With RPBE, we obtain for W substituting for Cu at the Σ5 (310)[001] symmetric tilt grain boundary in θ-CuAl2 (1.1 solute atoms per nm²) (remark: not checked against measurements; may include another fault beside the boundary) an E_seg (best site, relative to the matching site in bulk CuAl2, negative if bound) of -0.19 eV.